Crystal	Symmetry	Case	Functional	Near-Fermi-level density of states (DOS, window half-width ≈ 0.4 eV) [states/eV per atom]
Nb₂MoSe₂Te₄	P3m1, trigonal	point defect P_{Se} (site 2 of 2), 25% P substitution	OFR2	0.602
Ir₂RhGa₄	I4/mmm, tetragonal	point defect Rh_{Ir}×, calculated in a cell of 28 atoms	PBEsol	0.441
TiMo₅Al₂	R-3m, rhombohedral	-	HISS	0.849
NbMoPt2Al4	Pmm2	-	TASK	0.556
Sc₃Se	Pnma, orthorhombic	point defect In_{Sc} (14-fold site), 1 of 24 replaced	rMS-RPBEl	0.903
Ag₃SbTe₄	C2/m, monoclinic	-	r2SCAN	0.416
ScIr₂In	P4/mmm, tetragonal	-	HSE06	0.151
TiNb₂Ge₆	C222, orthorhombic	point defect V_{Ge}× (next to 5 Ge, 4 Nb and 1 Ti), calculated in a cell of 36 atoms	PBEsol	0.398